DFT results

r2SCAN+rVV10 gives the reaction Ru(EtCp)(dmpd) → C14H19Ru* + H* (by C-H scission; Ru(EtCp)(dmpd) = (2,4-dimethylpentadienyl)(ethylcyclopentadienyl)ruthenium) at a full inhibitor layer of butanal (bound by butanal → C4H7O* + ½ H2; 3.8 per nm²), less one molecule per cell, on clean Ru(0001) (1.57 nm² of surface per supercell) (remark: not checked against measurements) a transition-state level, with the zero of energy at the separated reactants of -0.17 eV, a surface reaction barrier starting from the adsorbed state of 0.59 eV, a shift of the transition-state energy by the inhibitor, inhibited less uninhibited surface, each at its best site of 1.48 eV and a ΔE$_r$ for forming the adsorbed products from the non-interacting reactants of -0.98 eV.

optB88-vdW//r2SCAN+rVV10 predicts that the reaction O-[C4H12NSi]* + HfCp(OMe)3 → O-Hf(C5H5)(OMe)2* + [C4H12NSi]OMe (HfCp(OMe)3 = (cyclopentadienyl)trimethoxohafnium) at a full inhibitor layer of bis(dimethylamino)dimethylsilane (bound by SiMe2(NMe2)2 + H* → SiC4H12N* + C2H7N; 1.7 per nm²), less one molecule per cell, on non-crystalline HfO$_2$ with 6.7 surface OH groups per square nanometer (1.19 nm² of surface per supercell) (remark: not checked against measurements; one patch of a glass that a learned potential made) has a transition-state level, with the zero of energy at the separated reactants of -0.17 eV, a surface reaction barrier starting from the adsorbed state of 1.82 eV, a ΔE$_r$ for forming the adsorbed products from the non-interacting reactants of -0.51 eV and a reaction energy including product desorption, relative to the separated reactants of 0.61 eV.